{"formula": "YScN₂", "sg": "P4/nmm, tetragonal", "case": "2 + 2 superlattice", "xc": "r²SCAN", "remark": "doubtful", "me* [mₑ]": 0.23}
{"formula": "Zn₂HfSnO₆", "sg": "R3, rhombohedral", "case": "2 + 2 superlattice", "xc": "optB88-vdW", "me* [mₑ]": 0.30}
{"formula": "KAgBr₂", "sg": "Pmmn, orthorhombic", "case": "2 + 2 superlattice", "xc": "PBEsol", "me* [mₑ]": 0.30}
{"formula": "ordered RbSr₀.₅Ca₀.₅As₀.₅P₀.₅", "sg": "Pm, monoclinic", "case": "2 + 2 superlattice", "xc": "r²SCAN", "me* [mₑ]": 0.27}